Computed values

SrTlClBr2 (space group P2_1/m, No. 11) by r²SCAN → direction-averaged optical dielectric constant 3.299, directionally averaged long-wavelength refractive index 1.816
RbScTe2 (rubidium scandium telluride) (space group R-3m, No. 166) by GGA-PBEsol (remark: doubtful) → direction-averaged optical dielectric constant 8.534, average κL at room temperature 2.932 W/m·K, κL perpendicular to c at room temperature 3.091 W/m·K, lattice thermal conductivity in the c direction at room temperature 2.616 W/m·K, mean phonon thermal conductivity κph at room temperature, excluding phonon-isotope scattering 2.972 W/m·K, directionally averaged long-wavelength refractive index 2.921
Mg3HfZr2Ir3In3 (space group Imm2, No. 44) by GGA-PBEsol (remark: doubtful) → direction-averaged optical dielectric constant 20.04, directionally averaged long-wavelength refractive index 4.476
Na2LiInBr2Cl4 (space group P1, No. 1), under uniaxial strain of +1.6% in the [100] direction, other dimensions fixed by r²SCAN+D3(BJ)-ATM → direction-averaged optical dielectric constant 2.705, directionally averaged long-wavelength refractive index 1.645
FrRbK2OBr2 (space group I4mm, No. 107) by DFT-LDA (remark: doubtful) → direction-averaged optical dielectric constant 3.175, directionally averaged long-wavelength refractive index 1.782
Ga2Al2S2Te3Se (space group P1) by r²SCAN → direction-averaged optical dielectric constant 6.466, directionally averaged long-wavelength refractive index 2.543
LiSb3O4F2 (space group Amm2, No. 38) by AK13 → direction-averaged optical dielectric constant 3.646, directionally averaged long-wavelength refractive index 1.909
CaZn3SeTe3 (space group R3m, No. 160), ε_biax = -0.8% in the (0001) plane by r²SCAN+D3(BJ)-ATM → direction-averaged optical dielectric constant 6.534, directionally averaged long-wavelength refractive index 2.556
KTlO2 (space group P63/mmc), on the lattice of KInO2 by AK13 → direction-averaged optical dielectric constant 4.067, directionally averaged long-wavelength refractive index 2.017
KTlCu4Nb2S8 (space group Pm) by GGA-PBEsol → direction-averaged optical dielectric constant 6.520, directionally averaged long-wavelength refractive index 2.553
K2AgSbO4 (space group I-4, No. 82), (001) biaxial strain, ε∥ = +2%, ε⊥ = 0 by r²SCAN → direction-averaged optical dielectric constant 3.248, directionally averaged long-wavelength refractive index 1.802
NaLaHf2O6 (sodium lanthanum hafnium oxide) (space group R3, No. 146) by r²SCAN → direction-averaged optical dielectric constant 4.237, directionally averaged long-wavelength refractive index 2.058, optical anisotropy Δn (ne − no) -0.044
CaPS3 (space group R-3, No. 148) by SG4 → direction-averaged optical dielectric constant 4.652, directionally averaged long-wavelength refractive index 2.157, optical anisotropy Δn (ne − no) -0.319
BeHgZn2S4 (beryllium mercury zinc sulfide) (space group R3m, No. 160) by r²SCAN → direction-averaged optical dielectric constant 6.011, directionally averaged long-wavelength refractive index 2.452
CdMg2S3 (space group Cc) by r²SCAN → direction-averaged optical dielectric constant 4.245, directionally averaged long-wavelength refractive index 2.060
ordered Ba0.375Sr0.625Si2 (space group Pm, No. 6) by GGA-PBEsol (remark: doubtful) → direction-averaged optical dielectric constant 15.89, directionally averaged long-wavelength refractive index 3.986
Na2CdTiO4 (sodium cadmium titanium oxide) (space group I-4, No. 82) by PBEsol+U → direction-averaged optical dielectric constant 3.329, directionally averaged long-wavelength refractive index 1.825, optical anisotropy Δn (ne − no) 0.069
B2PAs (space group I-42d, No. 122), -4.5% [110] uniaxial strain by r²SCAN (remark: doubtful) → direction-averaged optical dielectric constant 9.142, directionally averaged long-wavelength refractive index 3.024
Y2HfO5 (yttrium hafnium oxide) (space group C2/c, No. 15) by r²SCAN+D3(BJ)-ATM → direction-averaged optical dielectric constant 3.926, directionally averaged long-wavelength refractive index 1.982
Sr2Ag2MgO2Se2 (space group I4/mmm, No. 139) by AK13 → direction-averaged optical dielectric constant 5.240, directionally averaged long-wavelength refractive index 2.289
ordered Al2Sn0.5Si0.5Te (space group I-4, No. 82) by r²SCAN (remark: doubtful) → direction-averaged optical dielectric constant 10.54, directionally averaged long-wavelength refractive index 3.247
Mg3NBi (space group Pm-3m, No. 221) by GGA-PBEsol (remark: doubtful) → direction-averaged optical dielectric constant 19.29, average κL at room temperature 6.441 W/m·K, mean phonon thermal conductivity κph at room temperature, excluding phonon-isotope scattering 6.569 W/m·K, directionally averaged long-wavelength refractive index 4.392
BaSrSbF (space group P4/nmm, No. 129) by DFT-LDA (remark: doubtful) → direction-averaged optical dielectric constant 6.970, directionally averaged long-wavelength refractive index 2.640
InSiO3 (space group P-31m, No. 162) by HLE16 → direction-averaged optical dielectric constant 3.181, directionally averaged long-wavelength refractive index 1.784, optical anisotropy Δn (ne − no) 0.037